Task: estimate the PBEsol result for C (Fd-3m) (at 2 GPa) (remark: without LO-TO splitting).
Answer: top zone-centre optical mode 1310 1/cm
In experiments on C (diamond, Fd-3m) at ambient pressure, the highest zone-centre phonon is 1332 cm⁻¹ (single crystal, Raman).

Task: estimate the MACE-MPA-0 (machine-learned potential) result for TaVMoO8 (Cm) (remark: without LO-TO splitting).
Answer: top zone-centre optical mode 899 1/cm

Q: What does SevenNet-l3i5 (machine-learned potential) give for Zr2CoCu (Pm) (remark: without LO-TO splitting)?
A: The top zone-centre optical mode is 202 1/cm.

Task: estimate the PBE+D3(BJ) result for tetragonal Na₂CaH₂Cl₂ (P4/mmm) (remark: without LO-TO splitting).
Answer: top zone-centre optical mode 1546 1/cm

Task: estimate the PET-OMat-S (machine-learned potential) result for TiNiSi2 (P4/mmm) (-3% biaxial strain in the (001) plane) (remark: without LO-TO splitting).
Answer: top zone-centre optical mode 394 1/cm

Task: estimate the PET-OMat-S (machine-learned potential) result for Ru3Ge (Pm-3m) (remark: without LO-TO splitting).
Answer: top zone-centre optical mode 210 1/cm

Task: estimate the rigid-ion Morse (force field) result for orthorhombic Mg₂Co₃O₅ (Imm2) (remark: without LO-TO splitting).
Answer: top zone-centre optical mode 635 1/cm

Task: estimate the PET-OMat-S (machine-learned potential) result for orthorhombic MnRu₂Co (Imm2) (remark: without LO-TO splitting).
Answer: top zone-centre optical mode 269 1/cm